| compound | space group | case | method | result |
|---|---|---|---|---|
| Pb$_{2}$TeSeO$_{6}$ | Pm, no. 6 | -3% uniaxial strain along [010], other dimensions held | PBEsol | strain energy per atom 4.883 meV atom⁻¹; uniaxial stress σ (positive in tension) -3.009 GPa |
| Pb3GeSSe2Te | - | sheet, -0.75% uniaxial strain along a shortest lattice vector | PBE | strain energy per atom 0.286 meV atom⁻¹; 2D uniaxial stress σ (positive in tension) -0.239 N/m |
| ZnCoO$_{2}$ | P3m1, no. 156 | -2.4% biaxial strain in the (0001) plane | rigid-ion Morse (force field) | strain energy per atom 7.897 meV atom⁻¹; mean in-plane stress σ$_{∥}$ (positive = tensile) -4.665 GPa |
| marcasite-type OsP$_{2}$ | Pnnm, no. 58 | +1.6% uniaxial strain along [010], other dimensions held | r²SCAN | strain energy per atom 6.625 meV atom⁻¹; uniaxial stress σ (positive in tension) 8.747 GPa |
| beta-Ga$_{2}$O$_{3}$ | - | -1% biaxial strain in the (100) plane | PET-OMAD-S (machine-learned potential) | strain energy per atom 1.548 meV atom⁻¹; mean in-plane stress σ$_{∥}$ (positive = tensile) -2.361 GPa |
| Cu$_{4}$ZrLu$_{2}$Ca | R$\bar{3}$m, no. 166 | +1.5% uniaxial strain along [0001], other dimensions held | MACE-MPA-0 (machine-learned potential) | strain energy per atom 1.242 meV atom⁻¹; uniaxial stress σ (positive in tension) 1.326 GPa |
| Ni6GeSi | P4/mmm | +2% uniaxial strain along [001], other dimensions held | PBE | strain energy per atom 3.819 meV atom⁻¹; uniaxial stress σ (positive in tension) 5.505 GPa |
| Ti$_{4}$GeSi$_{7}$ | C2, no. 5 | +2% uniaxial strain along [001] | r²SCAN | strain energy per atom 4.502 meV atom⁻¹; uniaxial stress σ (positive in tension) 5.342 GPa |
| ZrBa$_{2}$Te$_{4}$ | I4/mmm, no. 139 | -2.4% biaxial strain in the (001) plane, other dimensions held | PBEsol | strain energy per atom 14.87 meV atom⁻¹; mean in-plane stress σ$_{∥}$ (positive = tensile) -2.716 GPa |
| ZnMg$_{3}$O$_{4}$ | Pm$\bar{3}$m, no. 221 | +0.75% shear strain between [001] and [110] | r²SCAN | strain energy per atom 0.231 meV atom⁻¹; shear stress 1.041 GPa |
| PbMg2SeTe2 | Imm2 | +2% uniaxial strain along [010], other dimensions held | r²SCAN | strain energy per atom 2.233 meV atom⁻¹; uniaxial stress σ (positive in tension) 1.004 GPa |
| Ni$_{7}$CoGe$_{4}$Si$_{4}$ | Pm, no. 6 | +1% biaxial strain in the (010) plane | SevenNet-0 (machine-learned potential) | strain energy per atom 0.426 meV atom⁻¹; mean in-plane stress σ$_{∥}$ (positive = tensile) 0.521 GPa |
| tetragonal WSi$_{2}$ | - | -2% uniaxial strain along [100] | MACE-MPA-0 (machine-learned potential) | strain energy per atom 7.423 meV atom⁻¹; uniaxial stress σ (positive in tension) -8.669 GPa |
| InSc$_{2}$N$_{3}$ | C2/m, no. 12 | +2.4% biaxial strain in the (001) plane | PET-MAD-S 1.6 (machine-learned potential) | strain energy per atom 14.63 meV atom⁻¹; mean in-plane stress σ$_{∥}$ (positive = tensile) 7.822 GPa |
| Zn$_{5}$CdO$_{6}$ | Cm, no. 8 | -1.2% biaxial strain in the (100) plane | revPBE | strain energy per atom 2.525 meV atom⁻¹; mean in-plane stress σ$_{∥}$ (positive = tensile) -2.511 GPa |
| PtSSe | - | freestanding sheet, +0.8% biaxial strain in its plane | SevenNet-0 (machine-learned potential) | strain energy per atom 0.715 meV atom⁻¹; mean in-plane 2D stress (positive = tensile) 0.374 N/m |